First-principles data

Q: What does PBEsol ΔSCF on r2SCAN+rVV10 geometries give for a surface O atom (bonded to 3 Hf, and to B of the adsorbate; 1.1 Å below the adsorbate-free surface's top heavy atom) beside intact adsorbed BH3 on hydroxylated monoclinic HfO2(-111) surface (2.3 terminal OH/nm², 2.3 bridging OH/nm²) (surface concentration Γ = 0.76 nm⁻²) (remark: its lab check passed, but had no case like this)?
A: The O 1s core ionization energy (relative to the vacuum level of the surface with no adsorbate, calibrated using one experimental peak) is 536.63 eV and the O 1s relative binding energy (substrate line set to zero) is 1.29 eV.

Task: estimate the LAK ΔSCF on r2SCAN geometries result for an O atom (bonded to 1 Si at 1.64 Å and 2 W at 2.07 to 2.20 Å; 2.5 Å from the defect's centre; 1.6 Å into the amorphous SiO2 from the electrode's outer plane) at a W vacancy (in the electrode's outer plane) in a stack of amorphous SiO2 capacitor with W(110) electrodes and 1.8 excess O atoms per nm² (remark: atoms' shifts narrowly missed their lab check; one small model of the interface; the stack has a lower, rebuilt form; the oxide's binding energies are probably too high).
Answer: O 1s core-electron binding energy (CEBE) from the Fermi level, with one-line calibration to experiment 531.42 eV

Task: estimate the LAK ΔSCF on r2SCAN geometries result for an added O atom (bonded to 5 Ti at 2.00 to 2.31 Å; in the electrode's outer plane) at O on N's site (in the electrode's outer plane) in a stack of amorphous ZrO2 between TiN(001) electrodes with 5.2 more O per nm² (remark: atoms' shifts narrowly missed their lab check; one small model of the interface; the oxide's binding energies are probably too high).
Answer: O 1s core-electron binding energy (CEBE) from the Fermi level, with one-line calibration to experiment 530.45 eV

Task: estimate the r2SCAN ΔSCF on r2SCAN+rVV10 geometries result for a surface O atom (bonded to 3 Zn, and to In of the adsorbate; level with the adsorbate-free surface's top heavy atom; one of 2 alike) beside the adsorbed product of the step O-H* + O-InMe2* → (O)2InMe* + CH4 (earlier: InMe3 binds at O-H and loses Me as CH4) on ZnO(0001) (wurtzite, hydroxylated, 5.6 bridging OH/nm²) (surface concentration Γ = 0.92 nm⁻²) (remark: its lab check passed, but had no case like this; the slab has an unscreened polarization field; the slab's own field lowers the top's lines by roughly 0.2 eV against the substrate's; the product may have lower forms).
Answer: O 1s core ionization energy (relative to the vacuum level of the surface with no adsorbate, calibrated using one experimental peak) 532.28 eV, O 1s relative binding energy (substrate line set to zero) -1.00 eV and O 1s initial-state shift vs. the substrate line -0.86 eV

Task: estimate the HSE06 ΔSCF on r2SCAN+rVV10 geometries result for an O atom (in C12H10Co2O6; bonded to C, and to Zr of the surface; O-C 1.15 Å, O-surface Zr 2.55 Å) of reacted dicobalt hexacarbonyl tert-butylacetylene (rearranged) on pristine (-111) facet of m-ZrO2 (surface concentration Γ = 0.75 nm⁻²) (remark: its lab check passed, but had no case like this; other products may be lower; less sure, as electrons probably drifted into a level that the hole pulls down).
Answer: O 1s core ionization energy (relative to the vacuum level of the surface with no adsorbate, calibrated using one experimental peak) 539.34 eV and O 1s relative binding energy (substrate line set to zero) 4.16 eV

Q: What does HSE06 ΔSCF on r2SCAN+rVV10 geometries give for an O atom (bonded to C, and to Ga of the surface) of intact adsorbed acetylacetone (enol) on pristine β-Ga2O3(010) (surface concentration Γ = 0.73 nm⁻²) (remark: its lab check passed, but had no case like this; the surface is metastable, as it has a lower form; at best metastable, as a reacted form is lower; a bond of the surface opens)?
A: The O 1s core ionization energy (relative to the vacuum level of the surface with no adsorbate, calibrated using one experimental peak) is 537.76 eV and the O 1s relative binding energy (substrate line set to zero) is 1.46 eV.

Task: estimate the PBEsol ΔSCF on r2SCAN+rVV10 geometries result for an O atom (in HO2; bonded to O, and to Si of the surface) of reacted O3 (split into OH (with H from the slab, on Si) and HO2 (with H from the slab, on Si)) on α-cristobalite SiO2(101) bearing 4.9 Si-H bonds per nm² (surface concentration Γ = 0.61 nm⁻²) (remark: its lab check passed, but had no case like this; other products may be lower; less sure, as electrons probably drifted into a level that the hole pulls down).
Answer: O 1s core ionization energy (relative to the vacuum level of the surface with no adsorbate, calibrated using one experimental peak) 538.88 eV and O 1s relative binding energy (substrate line set to zero) 1.18 eV

Q: What does PBEsol ΔSCF on r2SCAN+rVV10 geometries give for a surface O atom (bonded to 3 In, and to B of the adsorbate; 0.2 Å above the adsorbate-free surface's top heavy atom) beside reacted BCl3 (split into BCl2 (on O) and Cl (on In)) on C-type (bixbyite) In2O3(111) without adsorbates (surface concentration Γ = 0.56 nm⁻²) (remark: its lab check passed, but had no case like this; other products may be lower)?
A: The O 1s core ionization energy (relative to the vacuum level of the surface with no adsorbate, calibrated using one experimental peak) is 536.81 eV and the O 1s relative binding energy (substrate line set to zero) is 1.70 eV.

Q: What does PBEsol ΔSCF on r2SCAN+rVV10 geometries give for an O atom (bonded to C; accepting 3 H bonds from O) of intact adsorbed hexafluoroacetylacetone (enol) on hydroxylated hexagonal La2O3(0001) (10.0 OH/nm²) (surface concentration Γ = 0.83 nm⁻²) (remark: its lab check passed, but had no case like this; one of several forms of this termination; the surface is metastable, as it has a lower form; a bond of the surface opens; a little less sure, as it converged slowly)?
A: The O 1s core ionization energy (relative to the vacuum level of the surface with no adsorbate, calibrated using one experimental peak) is 534.78 eV.

Task: estimate the r2SCAN ΔSCF on r2SCAN+rVV10 geometries result for a surface O atom (bonded to 2 Ti, and to Si of the adsorbate; 0.1 Å above the adsorbate-free surface's top heavy atom) beside the adsorbed product of the step SiH3(NiPr2) → SiH3* + NiPr2* on clean rutile TiO2(110) (surface concentration Γ = 0.87 nm⁻²) (remark: its lab check passed, but had no case like this; the product may have lower forms).
Answer: O 1s core ionization energy (relative to the vacuum level of the surface with no adsorbate, calibrated using one experimental peak) 536.82 eV, O 1s relative binding energy (substrate line set to zero) 0.76 eV, O 1s initial-state shift vs. the substrate line -0.10 eV and O 1s XPS shift due to final-state effects, measured from the substrate's own peak 0.86 eV

Q: What does r2SCAN ΔSCF on r2SCAN+rVV10 geometries give for an O atom (in Cl2OW; bonded to W) of reacted WOCl4 (split into Cl2OW (on Al and O) and 2 × Cl (on Al)) on bare α-Al2O3 (0001) substrate (surface concentration Γ = 0.73 nm⁻²) (remark: its lab check passed, but had no case like this; other products may be lower; less sure, as electrons probably drifted into a level that the hole pulls down)?
A: The O 1s core ionization energy (relative to the vacuum level of the surface with no adsorbate, calibrated using one experimental peak) is 536.71 eV, the O 1s relative binding energy (substrate line set to zero) is 1.37 eV and the O 1s XPS shift due to final-state effects, measured from the substrate's own peak is -0.92 eV.

Q: What does PBEsol ΔSCF on r2SCAN+rVV10 geometries give for a surface O atom (bonded to 3 Y, and to Si of the adsorbate; 0.2 Å below the adsorbate-free surface's top heavy atom) beside reacted SiMe3Cl (split into C3H9Si (on O) and Cl (on Y)) on fluorinated bixbyite Y2O3(111), with 3.1 bridging F per nm² (coverage 0.52 per nm²) (remark: its lab check passed, but had no case like this; other products may be lower)?
A: The O 1s core ionization energy (relative to the vacuum level of the surface with no adsorbate, calibrated using one experimental peak) is 535.99 eV and the O 1s relative binding energy (substrate line set to zero) is 1.77 eV.